Calculated properties

hydroxylated anatase TiO2(001), with 4.7 terminal OH per nm², N atom (bonded to H and 2 C) of intact adsorbed imidazole, coverage 0.78 per nm² by HSE06 ΔSCF on r²SCAN+rVV10 geometries (remark: the real surface's full reconstruction is left out) → N 1s binding energy (referenced to the vacuum level of the adsorbate-free surface, calibrated to one measured line) 407.20 eV
2H-molybdenum diselenide, Fe at an interstitial site by r²SCAN+rVV10 → net atomic charge of Fe from Bader analysis, defect charge state +2 1.04 e, net atomic charge of Fe from Bader analysis, defect charge state +1 0.68 e, net atomic charge of Fe from Bader analysis, defect charge state 0 0.56 e, net atomic charge of Fe from Bader analysis, defect charge state -1 0.50 e